Simulation summary

DFT (PBEsol) predicts that Sn5Ge4Si (space group Cm) (+3% [010] uniaxial strain) has a theoretical electronic band gap of 0.00 eV.

DFT (PBEsol) gives SnSi3Ge4 (space group I212121) a theoretical electronic band gap of 0.29 eV.

PBE+D3(BJ) predicts that Zn2PI (space group P3m1) has a theoretical electronic band gap of 0.81 eV.

r2SCAN meta-GGA predicts that PbSiC2 (space group P3m1) (biaxially strained by -2% in the (0001) plane) has a theoretical electronic band gap of 0.62 eV.

DFT (PBEsol) gives cobalt copper silicide (CoCuSi4) (space group R-3m) (+4.5% biaxial strain in (0001), no Poisson relaxation) a theoretical electronic band gap of 0.00 eV.

AM05 predicts that palladium nickel boride (PdNiB2) (space group Pmn21) has a theoretical electronic band gap of 0.00 eV.

HSE06 hybrid DFT gives lead zirconium titanium oxide (Pb3ZrTi2O9) (space group Pmm2) a theoretical electronic band gap of 3.29 eV.

HSE06 hybrid DFT gives zinc-blende ZnS (space group F-43m) a theoretical electronic band gap of 3.49 eV. Measurements on it find a band gap of 3.7 eV (sphalerite, 0 K).

DFT (PBEsol) predicts that TiNbN2 (space group P4/mmm) (+0.5% uniaxial strain along [001]) has a theoretical electronic band gap of 0.00 eV.

HSE06@PBE gives calomel (HgCl) a theoretical electronic band gap of 3.26 eV. Measurements on HgCl (I4/mmm) find a band gap of 3.5 eV.

HSE06@PBE predicts that Zn4SeTe3 (space group Pmm2) has a theoretical electronic band gap of 1.97 eV.

DFT-LDA gives GeGa2Se2Te2 (space group I-4m2) a theoretical electronic band gap of 0.00 eV.